Simulation summary

Sc$_{2}$GaN$_{3}$(0 0 1) surface (space group No. 139), 13.2 Å film / PBEsol / surface energy: 1.1 J/m^2
LaAuO$_{2}$(11$\bar{2}$0) surface (space group No. 166), 3.9 Å film / SevenNet-0 (machine-learned potential) / surface energy: 0.5 J/m^2
PtSb$_{2}$ (platinum diantimonide) (space group No. 164), (10$\bar{1}$0) face, 6.9 Å film / PET-OMAD-S (machine-learned potential) / surface energy: 0.8 J/m^2
Pd2SiGe (space group Pmc21), (010) surface, 12.3 Å film / PBEsol / surface energy: 1.8 J/m^2
WC-type tungsten mononitride(11$\bar{2}$0) surface, 10.0 Å film / LDA (remark: doubtful: it includes the strain energy of another functional's geometry) / surface energy: 2.3 J/m^2
NbC (niobium monocarbide) (space group No. 194), (0001) face, 6.7 Å film / MACE-MPA-0 (machine-learned potential) / surface energy: 2.1 J/m^2 [lab value: NbC (Fm-3m): mean surface energy 2.35 J/m²]
AgCu(11$\bar{2}$0) surface (space group No. 166), 6.9 Å film / EAM (force field) / surface energy: 1.3 J/m^2
titania(B) (space group No. 12), (0 0 1) face, 12.5 Å film / LDA (remark: doubtful: it includes the strain energy of another functional's geometry) / surface energy: 0.8 J/m^2 [lab value: TiO2 (rutile, P42/mnm): mean surface energy 2.2 J/m² (surface enthalpy)]
AgInSSe(11$\bar{2}$0) surface (space group No. 160), 7.7 Å film / LDA (remark: doubtful: it includes the strain energy of another functional's geometry) / surface energy: 0.5 J/m^2
NiCuAl$_{3}$(11$\bar{2}$0) surface (space group No. 156), 4.1 Å film / PBE / surface energy: 1.4 J/m^2
face-centered cubic gold(1 1 0) surface, 10.1 Å film / EAM (force field) / surface energy: 1.0 J/m^2 [lab value: Au (Fm-3m): mean surface energy 1.37 J/m² (measurement temperature uncertain)]
cubic indium(III) arsenide(1 1 0) surface (space group No. 216), 6.6 Å film / PBE / surface energy: 0.5 J/m^2 [lab value: surface energy 0.43 J/m² (single crystal, (110) face, indentation)]
PbSi$_{2}$Ge$_{3}$(11$\bar{2}$0) surface (space group No. 156), 8.3 Å film / PBE / surface energy: 0.7 J/m^2
C40 tantalum disilicide(0001) surface, 10.9 Å film / PBEsol / surface energy: 2.6 J/m^2
CuZnS2 (space group Pmc21), (010) surface, 6.5 Å film / MACE-MPA-0 (machine-learned potential) / surface energy: 0.4 J/m^2
ordered Sn$_{0.5}$Ge$_{0.5}$(1 0 0) surface (space group No. 12), 5.4 Å film / r²SCAN+rVV10 (remark: doubtful: it includes the strain energy of another functional's geometry) / surface energy: 0.6 J/m^2
IrCoGeSi(1 0 0) surface (space group No. 4), 14.1 Å film / r2SCAN / surface energy: 1.3 J/m^2
KAgIn$_{2}$Se$_{2}$(11$\bar{2}$0) surface (space group No. 164), 6.1 Å film / PBE / surface energy: 0.2 J/m^2
CoAgCu(11$\bar{2}$0) surface (space group No. 156), 4.0 Å film / MACE-MPA-0 (machine-learned potential) (remark: not the ground state) / surface energy: 1.3 J/m^2
In (indium) (space group No. 220), (0 0 1) face, 5.6 Å film / LDA (remark: doubtful: it includes the strain energy of another functional's geometry) / surface energy: 0.6 J/m^2 [lab value: In (I4/mmm): mean surface energy 0.6 J/m²]
C49 titanium disilicide(0 0 1) surface, 9.0 Å film / PBE / surface energy: 1.6 J/m^2
Al3Ni (space group Pm-3m), (111) surface, 11.1 Å film / r²SCAN+rVV10 (remark: doubtful: it includes the strain energy of another functional's geometry) / surface energy: 0.9 J/m^2
greenockite (cadmium sulphide), (10$\bar{1}$0) face, 14.3 Å film / PBEsol / surface energy: 0.4 J/m^2
GaAl3PSb3 (space group Cm), (010) surface, 4.2 Å film / PBEsol / surface energy: 0.5 J/m^2
tellurium-I(0001) surface, 7.9 Å film / PBE+D3(BJ) (remark: doubtful: it includes the strain energy of another functional's geometry) / surface energy: 0.9 J/m^2
ZrSiC$_{2}$(11$\bar{2}$0) surface (space group No. 160), 9.9 Å film / PBEsol (remark: doubtful: it includes the strain energy of another functional's geometry) / surface energy: 1.4 J/m^2
eta2-AlCu(1 0 0) surface, 4.0 Å film / PBE / surface energy: 1.3 J/m^2
beta-germanium(IV) nitride(0001) surface, 7.8 Å film / LDA (remark: doubtful: it includes the strain energy of another functional's geometry) / surface energy: 2.3 J/m^2
ordered CdS$_{0.5}$Se$_{0.5}$(11$\bar{2}$0) surface (space group No. 166), 5.9 Å film / PBE / surface energy: 0.6 J/m^2
Si2CGe (space group R3m), (11-20) surface, 5.2 Å film / MACE-MPA-0 (machine-learned potential) / surface energy: 0.9 J/m^2
MnTe$_{2}$ (manganese ditelluride) (space group No. 205), (0 0 1) face, 12.8 Å film / PET-OMat-S (machine-learned potential) / surface energy: 0.5 J/m^2
gray antimony (Sb), (10$\bar{1}$1) face, 3.6 Å film / PET-OMAD-S (machine-learned potential) / surface energy: 0.3 J/m^2